Compound & Case & Method & Remark & Result \\
\hline
non-crystalline Al2O3 with 7.2 surface OH groups per square nanometer & reaction Mo(CO)6 → Mo(CO)5* + CO at a full inhibitor layer of benzenethiol (bound by PhSH + OH* → C6H5S* + H2O; 2.7 per nm²), A = 1.11 nm², P = 10 Pa & transition-state theory on optB88-vdW//r2SCAN+rVV10 & not checked against measurements; an unconfirmed saddle; one patch of a glass that a learned potential made; the slab has a lower form; with estimated vibrations & log10 of the net rate per site in s⁻¹, ignoring competing reactions (150 °C) -20.5; log10 of the net rate per site in s⁻¹, ignoring competing reactions (250 °C) -16.6; log10 of the net rate per site in s⁻¹, ignoring competing reactions (350 °C) -14.0 \\
methylated amorphous SiO2 (a model of SiOCH), with 2.8 Si-CH3 and 1.4 OH per nm² & reaction O-H* + AlHMe2 → O-AlHMe* + CH4 (AlHMe2 = hydridodimethylaluminium), 1.45 nm² cell, gas at 10 Pa & transition-state theory on r2SCAN+rVV10 & this method missed its lab check on sticking probabilities; one patch of a glass that a learned potential made; the slab may have a lower form; with estimated vibrations & log10 of the net rate per site in s⁻¹, ignoring competing reactions (150 °C) 4.5; log10 of the net rate per site in s⁻¹, ignoring competing reactions (250 °C) 4.4; log10 of the net rate per site in s⁻¹, ignoring competing reactions (350 °C) 3.9; log10 of the net rate per site in s⁻¹, ignoring competing reactions (450 °C) 3.4 \\